Rb2KLaCl6 [P2_1/c]; r2SCAN+rVV10; zz component of the Rb electric-field-gradient tensor in its principal axis system: -1.97 ×10²¹ V/m²; ηQ(Rb): 0.85; abs(CQ) for Rb: 6.36 MHz; highest ν_NQR(Rb): 3.54 MHz; zz component of the K electric-field-gradient tensor in its principal axis system: 0.60 ×10²¹ V/m²; ηQ(K): 0.70
Sr2Pb2HoCu3O8 [P2_1/c]; r2SCAN+U; zz component of the Sr electric-field-gradient tensor in its principal axis system: -0.82 ×10²¹ V/m²; ηQ(Sr): 0.87; abs(CQ) for Sr: 6.05 MHz; highest ν_NQR(Sr): 0.944 MHz; zz component of the Pb electric-field-gradient tensor in its principal axis system: -47.6 ×10²¹ V/m²; ηQ(Pb): 0.37
Hf2Pt9Bi [P4/mmm]; r²SCAN; zz component of the Hf electric-field-gradient tensor in its principal axis system: -1.58 ×10²¹ V/m²; ηQ(Hf): 0.00; abs(CQ) for Hf: 129 MHz; highest ν_NQR(Hf): 27.6 MHz; zz component of the Bi electric-field-gradient tensor in its principal axis system: 20.2 ×10²¹ V/m²; ηQ(Bi): 0.00
KAuTe [P63/mmc]; r2SCAN+rVV10; zz component of the K electric-field-gradient tensor in its principal axis system: -0.27 ×10²¹ V/m²; ηQ(K): 0.00; abs(CQ) for K: 0.393 MHz; highest ν_NQR(K): 0.196 MHz; zz component of the Te electric-field-gradient tensor in its principal axis system: -40.6 ×10²¹ V/m²; ηQ(Te): 0.00
ScTiGa2 [P4/mmm]; r²SCAN; zz component of the Sc electric-field-gradient tensor in its principal axis system: 0.02 ×10²¹ V/m²; zz component of the Ti electric-field-gradient tensor in its principal axis system: 2.76 ×10²¹ V/m²; ηQ(Ti): 0.00; abs(CQ) for Ti: 16.5 MHz; highest ν_NQR(Ti): 3.53 MHz; zz component of the Ga electric-field-gradient tensor in its principal axis system: -8.61 ×10²¹ V/m²
CaLaMn2O6 [P2_1/m]; r2SCAN+U; zz component of the Ca electric-field-gradient tensor in its principal axis system: -3.01 ×10²¹ V/m²; ηQ(Ca): 0.35; abs(CQ) for Ca: 2.96 MHz; highest ν_NQR(Ca): 0.628 MHz; zz component of the La electric-field-gradient tensor in its principal axis system: 5.10 ×10²¹ V/m²; ηQ(La): 0.64
LiPbCeBr6 [P-31c]; r2SCAN+U; zz component of the Li electric-field-gradient tensor in its principal axis system: -0.011 ×10²¹ V/m²; ηQ(Li): 0.00; abs(CQ) for Li: 0.010 MHz; highest ν_NQR(Li): 0.005 MHz; zz component of the Pb electric-field-gradient tensor in its principal axis system: -0.048 ×10²¹ V/m²; ηQ(Pb): 0.00
CaZn2Al2 [P4/nmm]; r²SCAN; zz component of the Ca electric-field-gradient tensor in its principal axis system: 1.14 ×10²¹ V/m²; ηQ(Ca): 0.00; abs(CQ) for Ca: 1.12 MHz; highest ν_NQR(Ca): 0.241 MHz